Calculated properties

With LDA, we obtain for ordered Ba₀.₅Sr₀.₅Cd (Fm-3m) a density of states within about 0.4 eV of the Fermi level of 0.727 states/eV per atom, a highest zone-centre vibration of the computed cell of 103.3 cm⁻¹ and an energy of mixing from SrCd and BaCd in the Pm-3m structure of 3.519 meV/atom.